(101) surface of α-cristobalite SiO₂ with 4.9 Q³ silanols/nm², band of the umbrella of CH3 bonded to N (one mode per cell) at the reacting site before the step O-Hf(NEtMe)(OH)2* + H2O → O-Hf(OH)3* + HNEtMe (earlier: Hf(NEtMe)4 binds at O-H and loses NEtMe as HNEtMe, then H2O replaces the grafted group's NEtMe with OH, releasing HNEtMe (twice)), 1.6 nm² cell by rev-vdW-DF2 (remark: not checked against measurements) → infrared intensity (per cell, field normal to the surface) 2.9 km/mol
(0001) face of beta-Si₃N₄ carrying 6.0 NH₂ sites and 6.0 NH sites per nm², band of the C-H stretch of CH bonded to two C and Ru (4 modes per cell) at the reacting site after the step N-H* + Ru(EtCp)(dmpd) → N-Ru(EtCp)* + Hdmpd (dmpd = 2,4-dimethylpentadienyl), 1.5 nm² cell by DFT-PBEsol (remark: not checked against measurements; the product may have lower forms; rough, from few k-points) → infrared intensity (per cell, summed over both in-plane directions) 25 km/mol